[r²SCAN+rVV10] monoclinic ThGa2Cl6 (P21/c): mean Bader charge (Ga) = 0.77 e, mean Bader charge (Th) = 2.60 e, mean Bader charge (Cl) = -0.69 e
[r2SCAN] orthorhombic ZrHf2N (Pnna): mean Bader charge (Hf) = 0.58 e, mean Bader charge (Zr) = 0.83 e, mean Bader charge (N) = -1.99 e
[r2SCAN] tetragonal PtPd6Mg (P4/mmm): mean Bader charge (Mg) = 1.62 e, mean Bader charge (Pd) = -0.23 e, mean Bader charge (Pt) = -0.24 e
[r2SCAN] Mg2Pd3Ag2 (R-3m): mean Bader charge (Mg) = 1.58 e, mean Bader charge (Pd) = -0.93 e, mean Bader charge (Ag) = -0.19 e
[r2SCAN] In6ReO12 (R-3): mean Bader charge (In) = 1.99 e, mean Bader charge (Re) = 2.90 e, mean Bader charge (O) = -1.24 e
[r²SCAN+rVV10] tetragonal LiNaPo (P4/nmm): mean Bader charge (Na) = 0.84 e, mean Bader charge (Li) = 0.87 e, mean Bader charge (Po) = -1.70 e
[r2SCAN] tetragonal Zn2YSr (P4/mmm): mean Bader charge (Sr) = 1.25 e, mean Bader charge (Y) = 1.48 e, mean Bader charge (Zn) = -1.36 e
[r2SCAN] hexagonal GaCoNd3Se7 (P63): mean Bader charge (Nd) = 1.91 e, mean Bader charge (Co) = 0.83 e, mean Bader charge (Ga) = 1.09 e, mean Bader charge (Se) = -1.09 e